Simulation summary

formula, symmetry, case, theory, remark, result
parkerite-type Rh₃Bi₂S₂, -, "neutral vacant S site, under sulfur-rich conditions", r2SCAN, -, unrelaxed formation energy 2.87 eV; change of net moment 0.0 μB
gallium(II) selenide (GaSe), #160, -, r2SCAN+rVV10, -, layer thickness between outermost nuclei 4.75 Å; layer strain when freed 0.0 %; layer spacing in the crystal 8.03 Å; shortest contact between layers 3.94 Å
BaSr₂Y₆O₁₂ (101̄0) surface, #174, "terminated by 2 O, with BaY₂ beneath, from the bulk band edges", HSE06, -, electron affinity 2.50 eV
L12 ZrPt₃ (110) surface, #221, "terminated by a half-occupied layer of Pt, with ZrPt beneath", r2SCAN, -, work function 4.67 eV
Ba2LaSbO6, R-3, Mg on La's site, r2SCAN with HSE06 band edges, -, transition level above valence band (0/-1) 1.06 eV; transition level below conduction band (0/-1) 4.79 eV
NdPdSn (101) surface, #62, "Nd-terminated, with NdPdSn beneath", r2SCAN, -, work function 3.06 eV
Sr₄Nb₂O₉ (0001) surface, #176, "terminated by a half-occupied layer of Sr, with 3 O beneath, from the bulk band edges", r2SCAN, -, ionization energy 3.89 eV
IGZO (ZnInGaO₄), #160, substitutional Rh impurity at the In site, DD-RSH-CAM, further charges may be stable, zero phonon line (electron capture at charge +1) 2.52 eV; relaxation energy (electron capture at charge +1) 0.78 eV; mean phonon energy (electron capture at charge +1) 71 meV; lower bound on the Huang Rhys factor (electron capture at charge +1) 11.0; classical barrier to nonradiative capture (electron capture at charge +1) 0.98 eV; emission peak if radiative (electron capture at charge +1) 1.74 eV